formula & system & method & outward z-displacement of Ru at time 13.74 fs [angstrom] & outward z-displacement of Ru at time 25.51 fs [angstrom] & outward z-displacement of Ru at time 40.89 fs [angstrom] & outward z-displacement of Ru at time 58.16 fs [angstrom] & outward z-displacement of Ru at time 76.16 fs [angstrom] & outward z-displacement of Ru at time 97.16 fs [angstrom] \\
\hline
initially bare Ru(0001), then modified (added O: 4.0 per nm²) & recoil ejection of Ru from the surface, kick along the outward normal to the Ru atom, which has 9 Ru-Ru and 1 Ru-O bonds to the surface and lies 1.13 Å below the highest atom, 0.76 nm² cell at 0 K, one trajectory after a recoil of 9.804 eV & r2SCAN molecular dynamics & 0.58 & 1.02 & 1.55 & 2.08 & 2.55 & 3.01 \\